DFT results

HfTe in P6̄m2, No. 187, at 2 GPa; WC; theoretical energy band gap: 0.00 eV
W₂O₂ClF₅ in C2/m, No. 12; r2SCAN+rVV10; E_form: -2.39 eV per atom
Zn₄InGaO₇ in P6₃/mmc, No. 194; DFT (PBEsol) (remark: doubtful); total (electronic + ionic) dielectric constant: 11.2
ordered W₀.₇₅Mo₀.₂₅ in Cmmm, No. 65, on the lattice of W3Cr; HISS; density of electronic states g(E) within roughly 0.2 eV on either side of the Fermi level: 0.300 states/eV per atom; mean Fermi speed: 9.082 10⁵ m/s
ordered K₀.₅Rb₀.₅TlO in Cm, No. 8, -2.4% biaxial strain in the (010) plane; PBEsol+D3; cell volume per atom: 22.9 Å³/atom
LaYO₂H₂ in P4̄m2, No. 115; DFT (r2SCAN); lowest Γ-point phonon frequency excluding acoustic modes (imaginary reported as negative): 96.54 cm^-1; ε∞ (isotropic average): 4.487; directionally averaged long-wavelength refractive index: 2.118; birefringence (ne − no): 0.006
Ca2Os2SiGeC in Cm; SCAN+rVV10; E_form: -0.52 eV per atom
Pd5Al in C2/m; PET-MAD-S 1.6 (machine-learned potential); cell volume per atom: 14.6 Å³/atom
VOCl₂Br in C2/m, No. 12; HSE06+D3(BJ); theoretical smallest valence-to-conduction band gap at the same k-point: 1.979 eV
Fe₃Si in Fm3̄m, No. 225, -2.4% uniaxial strain along [001], other dimensions held; DFT (r2SCAN); net magnetization: 1.61 μB/atom [measured: unstrained Fe3Si (D0_3, Fm-3m): saturation moment per atom 1.15 μB (polycrystal, 300 K, MPMS magnetometry)]
Mo₂WSe₆ in Cm, No. 8, at 1 GPa; M06-SX; theoretical energy band gap: 1.58 eV
KSmTe₂ in R3̄m, No. 166; PBEsol+U; net magnetization: 1.37 μB/atom